- Ag7Zn7Fe3GaO3F27 (P3): DFT (r2SCAN) magnetisation with non-collinear order allowed 0.00 T, stabilization energy of the lowest collinear or noncollinear state relative to the ferromagnet 311 meV per magnetic atom